Computed values

optB88-vdW run on HfSSe (P3m1) finished: average volume per atom = 23.6 Å³/atom
DFT-PBE run on SnSi5C3Ge3 (P3m1) finished: average volume per atom = 16.8 Å³/atom
CHGNet 0.3.0 (machine-learned potential) run on AuCuSn2 (Pnnm) finished: average volume per atom = 21.6 Å³/atom
PET-OMat-S+D3(BJ) (machine-learned potential) run on ZrC2O6 (C222), at 1.5 GPa finished: average volume per atom = 12.4 Å³/atom